Task: estimate the LDA result for LaAlO₃ (perovskite) ((001) film coherently strained by -2% in plane, I4/mcm, pseudocubic frame with a ≤ b, monodomain at 0 K and fixed strain) (remark: not checked against measurements).
Answer: mean static permittivity 23.0, static permittivity normal to the film 26.6, static permittivity along a 21.2, static permittivity along b 21.2 and static permittivity along c 26.6

Q: What does DD-r2SCAN give for a substitutional Ta impurity at the Si site in zincblende Si₀.₅Ge₀.₅ (ordered alloy, total magnetic moment 1 μB for q = 0 and 2 μB for q = -1) (remark: such values missed their lab check)?
A: The vertical emission energy if radiative (electron capture at charge 0) is 0.50 eV, the vertical photoionization energy (electron release from charge -1) is 0.56 eV, the vertical emission energy if radiative (hole capture at charge -1) is 0.54 eV and the vertical photoionization energy (hole release from charge 0) is 0.60 eV.

Task: estimate the r2SCAN result for O replacing N in the TaN(001)/m-HfO₂(001)/TaN(001) MIM stack (topmost electrode plane facing the oxide at interface 1, 5 Ta ligands, Ns = 7.5×10¹³ cm⁻²) (remark: one site in one model; unstable Bader basins).
Answer: Bader charge of the O atom -1.37 e

Task: estimate the r2SCAN+rVV10 result for a C atom (in C2H5; bonded to 2 H and C, and to 2 Rh of the surface; one of 2 alike) of reacted GaEt3 (split into C2H5Ga (on Rh) and 2 × C2H5 (on Rh)) on Rh(111) (clean surface) (adsorbed at a surface density of 1.01 × 10¹⁴ per cm²) (remark: other products may be lower).
Answer: shortest bond length C-H 1.10 Å, longest bond length C-H 1.16 Å, bond length C-C 1.52 Å, shortest bond length C-Rh (to the surface) 2.10 Å, longest bond length C-Rh (to the surface) 2.41 Å and height above the adsorbate-free surface's top heavy atom 1.9 Å

Q: What does rev-vdW-DF2 give for a single C impurity on a lattice site in the uppermost plane of the stepped (321) surface of Mo (C does not stay on-site when relaxed)?
A: The height of C above the clean surface's top atoms is -0.67 Å, the displacement of C from the lattice site is 0.96 Å, the distance from C to the nearest Mo is 2.12 Å, the Bader charge of C is -1.24 e and the largest displacement of a host atom is 0.15 Å.

Q: What does binary-encounter-Bethe (BEB) theory on Hartree-Fock orbitals with an ωB97M-V threshold give for gaseous TaOF (name: fluorooxotantalum) (remark: not checked against measurements; Hartree-Fock's electronic state may differ from DFT's; spin-contaminated)?
A: The peak total electron-impact ionization cross section is 6.85 Å² and the electron energy at the peak of the ionization cross section is 83 eV.

Task: estimate the harmonic transition-state theory on rev-vdW-DF2 result for the reaction AlH(CH₃)₂Cl* + RhCl₂* → AlH(CH₃)Cl* + Rh(CH₃)Cl₂* on the Al/Rh-terminated RhAl(110) surface (remark: this method missed its lab check on barriers; the barrier may be far too high, as the path may not begin at the reactant's lowest pose).
Answer: log10 of the backward rate constant in s⁻¹ (300 °C, per site at unit coverages) 3.1

Q: What does HSE06-D3(BJ)//r2SCAN+rVV10 give for bis(ethylcyclopentadienyl)ruthenium adsorbed on a full inhibitor layer of butanethiol (bound by BuSH + OH* → C4H9S* + H2O; 2.7 per nm²), less one molecule per cell, on amorphous TiO₂ surface with an OH density of 4.1 nm⁻² (1.46 nm² surface unit cell) (remark: not checked against measurements; one patch of a glass that a learned potential made)?
A: The molecular adsorption energy (negative if bound) is -0.94 eV.

Task: estimate the HSE06 result for a substitutional As impurity at the Ga site in cubic gallium antimonide (remark: an unsure finite-size correction).
Answer: emission width at 300 K (hole capture at charge 0) 0.19 eV

Task: estimate the transition-state theory on r2SCAN+rVV10 result for the reaction O-[C3H9Si]* + Hf(NMe2)4 → O-Hf(NMe2)3* + [C3H9Si]NMe2 (Hf(NMe2)4 = tetrakis(dimethylamido)hafnium) at a full inhibitor layer of (dimethylamino)trimethylsilane (bound by SiMe3(NMe2) + H* → SiC3H9* + C2H7N; 3.0 per nm²), less one molecule per cell, on hydroxylated monoclinic ZrO₂(-111) with 4.5 bridging OH nm⁻² (cell footprint 1.33 nm², gas pressure set to 10 Pa) (remark: not checked against measurements; from a constrained structure, not a true saddle; the separated products may be too high; with estimated vibrations).
Answer: log10 of the net rate per site in s⁻¹, ignoring competing reactions (150 °C) -17.4, log10 of the net rate per site in s⁻¹, ignoring competing reactions (250 °C) -15.2 and log10 of the net rate per site in s⁻¹, ignoring competing reactions (350 °C) -13.8

Task: estimate the r2SCAN+rVV10 result for hydroxyl-terminated monoclinic HfO₂(001) with 7.6 bridging OH/nm², loaded with 7.6 HCl/nm² (surface unit cell of 1.05 nm²).
Answer: highest occupied level of the slab's upper half (relative to vacuum) -8.01 eV and lowest unoccupied level of the slab's upper half (relative to vacuum) -3.67 eV

Task: estimate the r2SCAN + defect scattering theory result for a substitutional Co impurity at the Si site in NbSi₂ (niobium disilicide) [P6₂22] (remark: not checked against measurements; the functionals differ widely).
Answer: residual resistivity in the dilute limit (averaged over directions) 48.1 μΩ cm per at.%, residual resistivity in the dilute limit (along a) 55.3 μΩ cm per at.% and residual resistivity in the dilute limit (along c) 33.9 μΩ cm per at.%

Task: estimate the HSE06 on r2SCAN geometries result for a Ga atom (neighbours O at 1.80, 1.81 and 1.91 Å; nearest metal Zn at 2.76 Å; 1.65 Å from the defect) with the most spin in its sphere at an O vacancy (charge +1; the missing O was bonded to 1 Ga and 2 Zn; nearest metals Ga at 1.6 Å, Zn at 1.9 Å, Ga at 3.0 Å, Zn at 3.2 Å and Ga at 3.7 Å) in low-density a-InGaZnO₄ (ρ = 5.53 g/cm³) (remark: a learned potential made the glass; this form is never the stable one in HSE06).
Answer: net s spin on the atom (in its PAW sphere) 0.073 electrons, net p spin on the atom (in its PAW sphere) 0.099 electrons and net d spin on the atom (in its PAW sphere) 0.013 electrons

Task: estimate the rev-vdW-DF2 result for one Al atom on free-standing monolayer 1H-TaS2 with O in place of one S of the upper face (at the transition state for passing through).
Answer: shortest Al-Ta distance 2.77 Å and deformation energy of the sheet 4.81 eV

Q: What does ωB97M-V//r2SCAN+rVV10 give for the reaction OH* + imidazole → N2C3H3* + H2O on amorphous Al2O3 with 7.2 OH per nm² (1.11 nm² cell) (remark: r2SCAN+rVV10 missed its lab check on barriers; one patch of a glass that a learned potential made; other bonds change too; the slab has a lower form)?
A: The activation barrier (from the adsorbed state) is 1.55 eV and the transition-state energy (relative to the separated reactants) is -0.05 eV.

Task: estimate the r2SCAN result for a substitutional Mg impurity at the Co site in CoSi₂ (cobalt disilicide) [Fm-3m].
Answer: relaxation volume (192-site supercell) 15.4 Å³, distance from the defect atom to the nearest Si atom 2.55 Å and Bader charge of the Mg defect atom 1.52 e